{"formula": "wurtzite gallium mononitride", "sg": "P63mc", "case": "point defect N_Ga, N↑ − N↓ equivalent to 1 μB at q = +1 and 0 μB at q = 0", "xc": "HSE", "remark": "such values missed their lab check", "Franck–Condon relaxation energy in charge state +1 after a vertical transition from charge state 0 [eV]": 0.67, "HR factor, q = +1, starting at the q = 0 geometry": 16, "effective mode energy in charge state +1, one-dimensional +1/0 configuration coordinate [meV]": 37, "Franck–Condon relaxation energy in charge state 0 after a vertical transition from charge state +1 [eV]": 0.60, "HR factor, q = 0, starting at the q = +1 geometry": 16, "effective mode energy in charge state 0, one-dimensional +1/0 configuration coordinate [meV]": 31}
{"formula": "monoclinic gallium sesquioxide", "case": "point defect Ag_Ga, Ga site, CN = 6 (O), d_avg = 2.00 Å, M = 1 μB (q = +1), 2 μB (q = 0)", "xc": "HSE", "remark": "such values missed their lab check", "Franck–Condon relaxation energy in charge state +1 after a vertical transition from charge state 0 [eV]": 0.90, "HR factor, q = +1, starting at the q = 0 geometry": 18, "effective mode energy in charge state +1, one-dimensional +1/0 configuration coordinate [meV]": 43, "Franck–Condon relaxation energy in charge state 0 after a vertical transition from charge state +1 [eV]": 1.04, "HR factor, q = 0, starting at the q = +1 geometry": 22, "effective mode energy in charge state 0, one-dimensional +1/0 configuration coordinate [meV]": 42}
{"formula": "monoclinic hafnium(IV) oxide", "case": "point defect Si_Hf, N↑ − N↓ equivalent to 1 μB at q = +1 and 0 μB at q = 0", "xc": "HISS", "remark": "such values missed their lab check", "Franck–Condon relaxation energy in charge state +1 after a vertical transition from charge state 0 [eV]": 1.33, "HR factor, q = +1, starting at the q = 0 geometry": 40, "effective mode energy in charge state +1, one-dimensional +1/0 configuration coordinate [meV]": 28, "Franck–Condon relaxation energy in charge state 0 after a vertical transition from charge state +1 [eV]": 1.67, "HR factor, q = 0, starting at the q = +1 geometry": 47, "effective mode energy in charge state 0, one-dimensional +1/0 configuration coordinate [meV]": 32}
{"formula": "low quartz (silicon(IV) oxide)", "case": "point defect Ir_Si, spin state with total moment 3 μB for defect charge 0 and 2 μB for defect charge -1, metastable form of the defect at charge -1", "xc": "HSE", "remark": "such values missed their lab check", "Franck–Condon relaxation energy in charge state 0 after a vertical transition from charge state -1 [eV]": 1.05, "HR factor, q = 0, starting at the q = -1 geometry": 39, "effective mode energy in charge state 0, one-dimensional 0/-1 configuration coordinate [meV]": 20, "Franck–Condon relaxation energy in charge state -1 after a vertical transition from charge state 0 [eV]": 1.02, "HR factor, q = -1, starting at the q = 0 geometry": 35, "effective mode energy in charge state -1, one-dimensional 0/-1 configuration coordinate [meV]": 21}
{"formula": "4H-carborundum", "case": "O_C-v_Si complex, hk configuration, C(h) and Si(k) sites, total magnetic moment 1 μ_B for q = -1 and 0 μ_B for q = -2", "xc": "DD-r²SCAN", "remark": "such values missed their lab check", "Franck–Condon relaxation energy in charge state -1 after a vertical transition from charge state -2 [eV]": 0.39, "HR factor, q = -1, starting at the q = -2 geometry": 5.3, "effective mode energy in charge state -1, one-dimensional -1/-2 configuration coordinate [meV]": 66, "Franck–Condon relaxation energy in charge state -2 after a vertical transition from charge state -1 [eV]": 0.42, "HR factor, q = -2, starting at the q = -1 geometry": 5.5, "effective mode energy in charge state -2, one-dimensional -1/-2 configuration coordinate [meV]": 70}
{"formula": "beta-trisilicon tetranitride", "case": "C_Si-H_i complex, N↑ − N↓ equivalent to 0 μB at q = -1 and 1 μB at q = -2", "xc": "HISS", "remark": "it has rearranged away from the named sites; one charge is never the lowest (negative U); from an extrapolated curve; such values missed their lab check", "Franck–Condon relaxation energy in charge state -2 after a vertical transition from charge state -1 [eV]": 2.76}
{"formula": "indium gallium zinc oxide", "sg": "P2/m", "case": "point defect W_In, cation-ordered structure, In site coordinated by 6 O, average distance 2.19 Å, total magnetic moment 1 μB for q = +2 and 2 μB for q = +1", "xc": "HSE", "remark": "from an extrapolated curve; such values missed their lab check", "Franck–Condon relaxation energy in charge state +1 after a vertical transition from charge state +2 [eV]": 0.93, "HR factor, q = +1, starting at the q = +2 geometry": 20}
{"formula": "monoclinic zirconium(IV) oxide", "sg": "P21/c", "case": "point defect S_O, 3-fold Zr-coordinated O site, mean distance 2.09 Å, total magnetic moment 0 μB for q = +6 and 1 μB for q = +5, metastable configuration for q = +5", "xc": "r²SCAN", "remark": "it has rearranged away from the named sites; one charge is never the lowest (negative U); an unsure charge correction; from an extrapolated curve; such values missed their lab check", "Franck–Condon relaxation energy in charge state +5 after a vertical transition from charge state +6 [eV]": 0.67, "HR factor, q = +5, starting at the q = +6 geometry": 14}
{"formula": "carbon", "sg": "Fd-3m", "case": "point defect F_C, N↑ − N↓ equivalent to 1 μB at q = +2 and 0 μB at q = +1", "xc": "HSE", "remark": "may be a broken-symmetry spin state; such values missed their lab check", "Franck–Condon relaxation energy in charge state +2 after a vertical transition from charge state +1 [eV]": 0.16, "HR factor, q = +2, starting at the q = +1 geometry": 2.9, "effective mode energy in charge state +2, one-dimensional +2/+1 configuration coordinate [meV]": 54, "Franck–Condon relaxation energy in charge state +1 after a vertical transition from charge state +2 [eV]": 0.16, "HR factor, q = +1, starting at the q = +2 geometry": 2.1, "effective mode energy in charge state +1, one-dimensional +2/+1 configuration coordinate [meV]": 77}
{"formula": "wurtzite zinc monoxide", "case": "v_O-v_O complex, N↑ − N↓ equivalent to 0 μB at q = +2 and 1 μB at q = +1", "xc": "r²SCAN", "remark": "one charge is never the lowest (negative U); such values missed their lab check", "Franck–Condon relaxation energy in charge state +2 after a vertical transition from charge state +1 [eV]": 1.08, "HR factor, q = +2, starting at the q = +1 geometry": 69, "effective mode energy in charge state +2, one-dimensional +2/+1 configuration coordinate [meV]": 13, "effective mode energy in charge state +1, one-dimensional +2/+1 configuration coordinate [meV]": 13}
{"formula": "elemental silicon-I", "case": "point defect Ta_Si, N↑ − N↓ equivalent to 1 μB at q = 0 and 2 μB at q = -1", "xc": "HISS", "remark": "such values missed their lab check", "Franck–Condon relaxation energy in charge state 0 after a vertical transition from charge state -1 [eV]": 0.03, "HR factor, q = 0, starting at the q = -1 geometry": 1.2, "effective mode energy in charge state 0, one-dimensional 0/-1 configuration coordinate [meV]": 28, "Franck–Condon relaxation energy in charge state -1 after a vertical transition from charge state 0 [eV]": 0.03, "HR factor, q = -1, starting at the q = 0 geometry": 1.3, "effective mode energy in charge state -1, one-dimensional 0/-1 configuration coordinate [meV]": 28}
{"formula": "hafnium(IV) silicate", "sg": "I41/amd", "case": "point defect v_Si, spin state with total moment 1 μB for defect charge -3 and 0 μB for defect charge -4, metastable form of the defect at charge -4", "xc": "DD-r²SCAN", "remark": "one charge is never the lowest (negative U); such values missed their lab check", "Franck–Condon relaxation energy in charge state -3 after a vertical transition from charge state -4 [eV]": 1.72, "HR factor, q = -3, starting at the q = -4 geometry": 61, "effective mode energy in charge state -3, one-dimensional -3/-4 configuration coordinate [meV]": 25, "Franck–Condon relaxation energy in charge state -4 after a vertical transition from charge state -3 [eV]": 1.78, "HR factor, q = -4, starting at the q = -3 geometry": 63, "effective mode energy in charge state -4, one-dimensional -3/-4 configuration coordinate [meV]": 25}